First-principles data

Task: estimate the r²SCAN+rVV10 result for the point defect Ga_As (site 1 of 2) in α-arsenic triselenide (on 1 of 16 sublattice sites).
Answer: substitution energy -0.39 eV